Calculations on half-Heusler MgNiSb with r²SCAN yield a N(E) within ~0.2 eV of E_F of 0.467 states/eV per atom, an avg. Fermi velocity v_F of 6.881 10⁵ m/s, a free-carrier plasma energy averaged over all directions of 5.891 eV and an orientationally averaged ρλ figure of merit of 10.47 10⁻¹⁶ Ω m².